With DFT-HSE06, we obtain for a mercury atom occupying an aluminum lattice site in α-alumina [R-3c, rhombohedral] (q = 0, S = 1/2, approximately C1 symmetry) a total spin population on the Al atoms of -0.01 electrons, a total spin population on the Hg atoms of 0.24 electrons and a total spin population on the O atoms of 0.77 electrons.